Calculated properties

PBE+U run on Sn4ZrEu5O15 (R-3m) finished: largest spin moment on one atom = 6.740 μB